Compound, Space group, Functional, Theoretical minimum direct gap minus fundamental gap from GLLB-SC [eV]
InAl2N3, Cmc21, GLLB-SC, 0.00
lead-tin yellow type I (Pb2SnO4), P42/mbc, GLLB-SC, 0.06